Mo3W3Pt2 (R32)
functional: SevenNet-l3i5 (machine-learned potential)
formation enthalpy: -0.1 eV/atom

PtAg₅ (P6̄2m)
functional: TM
formation enthalpy: 0.0 eV/atom

SnCd3SeTe3 (R3m)
functional: r²SCAN+SOC
remark: doubtful: it includes the strain energy of another functional's geometry
formation enthalpy: -0.5 eV/atom

HfSi₂Ge₃N₈ (C2/m)
functional: WC
remark: doubtful: it includes the strain energy of another functional's geometry
formation enthalpy: -0.5 eV/atom

Sr₂GeO₄ (P2₁/m)
functional: vdW-DF2
formation enthalpy: -2.7 eV/atom

AgGaS₂ (R3m)
functional: PET-MAD-S 1.6 (machine-learned potential)
formation enthalpy: -0.5 eV/atom
observed: AgGaS2 (I-42d): formation enthalpy = -302.8 kJ/mol (298 K, EMF)

AlGa₃Sb₄ (P4̄3m)
functional: r2SCAN meta-GGA
formation enthalpy: -0.2 eV/atom

LaNi2Al3 (P6/mmm)
functional: DFT-LDA
formation enthalpy: -0.6 eV/atom

PbGaAlSe₄ (P4/nbm)
functional: DFT (PBEsol)
formation enthalpy: -0.7 eV/atom

SrZnSn₃ (I4mm)
functional: PET-OMAD-S (machine-learned potential)
formation enthalpy: -0.3 eV/atom

CdLa₂SiO₆ (R3̄)
functional: r2SCAN meta-GGA
formation enthalpy: -3.0 eV/atom

TiNbGe (I4/mmm)
functional: HSE06 hybrid DFT
remark: doubtful: it includes the strain energy of another functional's geometry
formation enthalpy: -0.6 eV/atom

MgCu2SbS4 (I-42m)
functional: DFT (PBEsol)
formation enthalpy: -0.5 eV/atom

ScSbSeTe₂ (C2/m)
functional: rVV10
formation enthalpy: -0.8 eV/atom

BaNiCu2 (R3m)
functional: HSE06 hybrid DFT
formation enthalpy: 0.0 eV/atom

RbSrMg4 (F-43m)
functional: r²SCAN+D3(BJ)
remark: doubtful: it includes the strain energy of another functional's geometry
formation enthalpy: 0.1 eV/atom

HfTiCu (I4mm)
functional: WC
formation enthalpy: -0.1 eV/atom

MgAg₂SiS₄ (P4̄2m)
functional: DFT (PBEsol)
formation enthalpy: -0.6 eV/atom

NiWSe4 (P2/c)
functional: TPSS
remark: doubtful: it includes the strain energy of another functional's geometry
formation enthalpy: -0.2 eV/atom

Cr₃Co₄Ge₂ (P3̄m1)
functional: DFT-LDA
remark: doubtful: it includes the strain energy of another functional's geometry
formation enthalpy: 0.0 eV/atom

KBeSb (P-6m2)
functional: DFT (PBEsol)
formation enthalpy: -0.2 eV/atom

PbHgS₂ (Pmc2₁)
functional: PET-OMat-S (machine-learned potential)
formation enthalpy: -0.3 eV/atom

TaTiMo4 (P-3m1)
functional: optB88-vdW
formation enthalpy: -0.1 eV/atom

ZrAu₅Sb (P4/mmm)
functional: r²SCAN+SOC
formation enthalpy: -0.2 eV/atom

CsTlY₂Se₄ (P6̄m2)
functional: DFT (PBEsol)
formation enthalpy: -1.6 eV/atom

HgSnSe (P3m1)
functional: DFT-LDA
formation enthalpy: -0.2 eV/atom

KHgSb (P63/mmc)
functional: DFT (PBEsol)
formation enthalpy: -0.4 eV/atom

PdIn2 (P4/nmm)
functional: r²SCAN+SOC
remark: doubtful: it includes the strain energy of another functional's geometry
formation enthalpy: -0.3 eV/atom

Mg2Pd (I4/mcm)
functional: DFT-LDA
remark: doubtful: it includes the strain energy of another functional's geometry
formation enthalpy: -0.5 eV/atom

ScAl₄Sb₅ (I4̄)
functional: r2SCAN meta-GGA
formation enthalpy: -0.3 eV/atom

Cs₂KYCl₆ (Fm3̄m)
functional: r2SCAN meta-GGA
formation enthalpy: -2.5 eV/atom

SrMgGa₂ (Fm3̄m)
functional: DFT-LDA
formation enthalpy: -0.3 eV/atom